Within PET-OMat-S (machine-learned potential), monoclinic CdZnMg2Se4 in Cm is found to have an isotropic aggregate VS of 2.082 km/s and an elastic Debye temperature θD of 232.2 K. monoclinic Ga4Pd4NbZr3 in Cm was studied in PET-OMat-S (machine-learned potential), where its isotropic aggregate VS equals 2.045 km/s and its elastic Debye temperature θD equals 267.1 K. Within GGA-PBEsol, monoclinic Ga2AlAu3Se6 in C2/m is found to have an isotropic aggregate VS of 1.437 km/s and an elastic Debye temperature θD of 169.9 K. Within GGA-PBEsol, monoclinic SnAuPd4 in C2 is found to have an isotropic aggregate VS of 1.879 km/s and an elastic Debye temperature θD of 252.1 K. Within GGA-PBEsol, monoclinic Pb3SnSTe2Se in Pm is found to have an isotropic aggregate VS of 1.716 km/s and an elastic Debye temperature θD of 183.1 K. Within GGA-PBEsol, hexagonal WCoN2 in P6_3mc (remark: not the ground state) is found to have an isotropic aggregate VS of 3.354 km/s and an elastic Debye temperature θD of 516.8 K. Within GGA-PBEsol, Ti3HfCu2 in P4/mmm is found to have an isotropic aggregate VS of 2.476 km/s and an elastic Debye temperature θD of 330.5 K. Hf3FeCo2Pt6 in C2/m was studied in MACE-MPA-0 (machine-learned potential), where its isotropic aggregate VS equals 2.603 km/s and its elastic Debye temperature θD equals 348.4 K. Within SevenNet-0+D3(BJ) (machine-learned potential), triclinic InAlAg2SeS3 in P1 is found to have an isotropic aggregate VS of 1.689 km/s and an elastic Debye temperature θD of 198.8 K. Within PET-OMAD-S (machine-learned potential), Mo8CuAg in P-1 is found to have an isotropic aggregate VS of 2.642 km/s and an elastic Debye temperature θD of 357.6 K. Al8Sb5As3 in R3 was studied in GGA-PBEsol, where its isotropic aggregate VS equals 2.716 km/s and its elastic Debye temperature θD equals 310.6 K. monoclinic In2Bi2Sr3BaS10 in Cm was studied in PET-OMat-S+D3(BJ) (machine-learned potential), where its isotropic aggregate VS equals 2.192 km/s and its elastic Debye temperature θD equals 248.0 K. monoclinic Cu2BeGeTe2Se2 in C2 was studied in PET-OMat-S (machine-learned potential), where its isotropic aggregate VS equals 2.244 km/s and its elastic Debye temperature θD equals 260.3 K. Within GGA-PBEsol, CuAgAl2Te4 in I-4 is found to have an isotropic aggregate VS of 1.986 km/s and an elastic Debye temperature θD of 217.3 K. Within PET-OMat-S (machine-learned potential), rhombohedral Bi6Ag3Pt2Ni in R-3 is found to have an isotropic aggregate VS of 1.326 km/s and an elastic Debye temperature θD of 152.8 K. tetragonal CuAlCo3W in I4/mmm was studied in PET-OMat-S (machine-learned potential), where its isotropic aggregate VS equals 2.817 km/s and its elastic Debye temperature θD equals 409.5 K.